PET-OMat-S (machine-learned potential) run on MgCe2Ni2 (100) (P4/mbm, #127), d_slab = 3.7 Å finished: surface formation energy = 0.75 J m-2
MACE-MPA-0 (machine-learned potential) run on Pd3S2 (R32) finished: V/N = 17.4 Å^3/atom
PBEsol run on Cu2Sb3 (11-20) (R-3c, #167), d_slab = 14.0 Å finished: work function = 4.53 eV
PBEsol run on LiCdPSe4 (100) (I-4, #82), d_slab = 12.4 Å finished: electron affinity = 4.00 eV
AM05 run on Cs2CaCd2O4 (C2/m), As substituting for O (6-fold site), 1 in 12 finished: total spin magnetic moment of the cell = 1 μB, highest spin moment of any atom = 0.679 μB
r²SCAN run on MoCoNi2 (Cmcm), (001) surface, 4.1 Å film finished: surface formation energy = 2.41 J m-2
MACE-MPA-0 (machine-learned potential) run on Ir4Rh4Zn4AlIn3 (P-43m) finished: enthalpy of mixing ΔH_mix from the P-43m end members IrRhZnAl and IrRhZnIn = 33.07 meV atom⁻¹, Poisson's ratio (Voigt–Reuss–Hill average) = 0.322, longitudinal wave velocity of the polycrystalline aggregate = 4.586 km s⁻¹, shear sound speed (polycrystalline) = 2.350 km s⁻¹, Debye temperature from elastic wave velocities = 317.1 K
PBEsol run on InAl5P2BiAs3 (P1) finished: V/N = 24.1 Å^3/atom
r²SCAN run on YAg2Si2 (I4/mmm, #139), substitutional strontium impurity at the yttrium site, 1 out of 5 finished: unit-cell parameter a = 4.172 angstrom, cell length c = 10.75 angstrom, average nearest-neighbor distance at the 16-coordinate dopant site = 3.304 angstrom, atomic volume change ΔΩ/Ω0 = 1.787 %
PET-OMAD-S (machine-learned potential) run on PtPd (11-20) (P-6m2, #187), d_slab = 9.5 Å finished: surface formation energy = 1.93 J m-2
PBEsol run on TaWN2 (P3m1), (11-20) surface, 7.5 Å film finished: E_vac − E_VBM = 3.73 eV
r²SCAN run on PdZnIn4 (101) (P4/mmm, #123), d_slab = 11.1 Å finished: average distance from each atom to its closest neighbor = 2.761 angstrom, geometric slab thickness excluding atomic radii = 9.389 angstrom, shortest interatomic distance = 2.722 angstrom
LDA run on Sn3Ge8Si (P3m1, #156), substitutional arsenic impurity at the germanium site (site 4 of 8), 1 out of 24 (remark: doubtful: it includes the strain energy of another functional's geometry) finished: substitutional energy = 0.05 eV
vdW-DF-cx run on ordered LaSe0.75S1.25 (P1, #1) (remark: doubtful: it includes the strain energy of another functional's geometry) finished: formation energy = -2.08 eV atom⁻¹
HSE06+D3(BJ) run on VB2F8 (C2/m), neutral B vacancy, 33-atom cell finished: computed highest occupied to lowest unoccupied eigenvalue gap = 0.060 eV, total spin magnetic moment of the cell = 6 μB, highest spin moment of any atom = 2.281 μB
r²SCAN+D3(BJ)-ATM+SOC run on SnTeS4 (C2/m, #12), 2D sheet, layer count 3 finished: mh* (harmonic average over directions) = 0.504 mₑ